First-principles data

CuGa2Hf2 (100) surface [P4/mbm, No. 127], film thickness 12.7 Å | DFT-LDA (remark: doubtful: it includes the strain energy of another functional's geometry) | surface energy: 2.28 J/m2